Calculations on Ge2 La2 Nb1 Ti1 (space group P-4m2) (+2% biaxial strain in the (001) plane) with r2SCAN meta-GGA yield a computed band gap of 0.00 eV.